Calculated properties

Crystal & System & Functional & Remark & Isotropic ²⁹Si hyperfine parameter A_iso [MHz] & Silicon-29 dipolar hyperfine coupling constant (A∥ − A_iso)/2 [MHz] \\
\hline
4H-carborundum & Si-site vanadium, 4H polytype, charge -1, spin 1, on the quasi-cubic site of Si, about C3v symmetry, nucleus: Si with 4 C at 1.88 to 1.90 Å, 4.39 Å from the atom with the most spin, mean of 3 alike & PBEsol on HSE06 geometries & the isotropic part lacks core polarization & -1.43 & -0.17 \\